Simulation summary

According to HSE06 at r²SCAN's lattice, an arsenic–hydrogen defect pair (As_Ga–H_i) in zincblende gallium arsenide (charge state +1, C_3v symmetry) has a H–As bond length at the defect (64-site supercell, single k-point) of 1.536 Å.